First-principles data

We ran r²SCAN+rVV10 on the reaction Hf(NEtMe)4 → Hf(NEtMe)3* + NEtMe* (dissociative adsorption) on bare α-quartz SiO2(0001), closed by siloxane bridges (cell cross-section 1.44 nm² parallel to the surface) and found that its R(Hf-O) in the transition-state geometry, new bond is 2.05 Å, its R(N-Si) in the transition-state geometry, new bond is 1.73 Å, its R(Hf-N) in the transition-state geometry, bond broken is 3.88 Å, its R(O-Si) in the transition-state geometry, bond broken is 2.68 Å and its lower bound on the TS imaginary frequency is 37 cm⁻¹. We ran r²SCAN+rVV10 on the reaction HfCp2Cl2 → Hf(C5H5)2Cl* + Cl* (HfCp2Cl2 = dichlorobis(cyclopentadienyl)hafnium) on amorphous Al<sub>2</sub>O<sub>3</sub> with 7.2 OH per 100 Å² of surface (cell footprint 1.11 nm²) (remark: one patch of a glass that a learned potential made; the slab has a lower form) and found that its Hf–O separation at the saddle point for the bond that forms is 2.10 Å, its Cl–Al separation at the saddle point for the bond that forms is 3.79 Å, its Hf–Cl separation at the saddle point for the bond that breaks is 3.15 Å and its lower limit of the transition-state imaginary frequency is 60 cm⁻¹. We ran r²SCAN+rVV10 on the reaction Hf(MeCp)2Me(OMe) → Hf(MeCp)2Me* + OMe* (Hf(MeCp)2Me(OMe) = methoxo(methyl)bis(methylcyclopentadienyl)hafnium) on Mo(110) (clean surface) (cell footprint 1.12 nm²) (remark: crowded by its periodic images) and found that its Hf–O separation at the saddle point for the bond that breaks is 3.09 Å, its lower limit of the transition-state imaginary frequency is 138 cm⁻¹ and its zero-point energy correction to the transition-state energy relative to the separated reactants is -0.22 eV. We ran r²SCAN+rVV10 on the reaction HfCl4 → HfCl3* + Cl* (dissociative adsorption) on bare a-HfO<sub>2</sub> (calculated in a cell of 1.19 square nanometers) (remark: one patch of a glass that a learned potential made) and found that its saddle-point distance R(Hf···O) of the bond formed in the reaction is 2.10 Å, its saddle-point distance R(Cl···Hf) of the bond formed in the reaction is 2.52 Å and its saddle-point distance R(Hf···Cl) of the bond broken in the reaction is 2.90 Å. We ran r²SCAN+rVV10 on the reaction Hf(MeCp)2Me2 → Hf(MeCp)2Me* + Me* (Hf(MeCp)2Me2 = dimethylbis(methylcyclopentadienyl)hafnium) on hydroxylated monoclinic ZrO<sub>2</sub>(-111) with 4.5 bridging OH nm⁻² (cell footprint 1.33 nm²) and found that its Hf–O separation at the saddle point for the bond that forms is 2.22 Å, its C–Zr separation at the saddle point for the bond that forms is 2.48 Å, its Hf–C separation at the saddle point for the bond that breaks is 2.74 Å and its lower limit of the transition-state imaginary frequency is 391 cm⁻¹. When the reaction HfCp2Cl2 → Hf(C5H5)2Cl* + Cl* (HfCp2Cl2 = dichlorobis(cyclopentadienyl)hafnium) on amorphous WO<sub>3</sub> with 4.1 OH/nm² (model of the native oxide on W) (cell footprint 1.46 nm²) is calculated with r²SCAN+rVV10 (remark: one patch of a glass that a learned potential made), the Hf–O separation at the saddle point for the bond that forms is 2.14 Å, the Cl–W separation at the saddle point for the bond that forms is 2.50 Å, the Hf–Cl separation at the saddle point for the bond that breaks is 3.05 Å and the lower limit of the transition-state imaginary frequency is 51 cm⁻¹. We ran r²SCAN+rVV10 on the reaction HfI4 → HfI3* + I* on amorphous TiO<sub>2</sub> with 4.1 OH per 100 Å² of surface (cell footprint 1.46 nm²) (remark: one patch of a glass that a learned potential made) and found that its Hf–O separation at the saddle point for the bond that forms is 2.04 Å, its I–Ti separation at the saddle point for the bond that forms is 2.74 Å, its Hf–I separation at the saddle point for the bond that breaks is 3.89 Å and its lower limit of the transition-state imaginary frequency is 21 cm⁻¹. We ran r²SCAN+rVV10 on the reaction Hf(NO3)4 → Hf(NO3)3* + NO3* on Cu<sub>2</sub>O(100) slab with 5.6 bridge-bonded OH per nm² (native Cu oxide model) (cell footprint 1.43 nm²) and found that its Hf–O separation at the saddle point for the bond that forms is 1.99 Å, its O–Cu separation at the saddle point for the bond that forms is 2.04 Å, its Hf-O interatomic distance at the TS geometry (shorter of two bonds broken in the reaction) is 3.14 Å, its hafnium–oxygen distance in the transition state for the longer of the two such bonds broken in the reaction is 3.34 Å and its lower limit of the transition-state imaginary frequency is 58 cm⁻¹.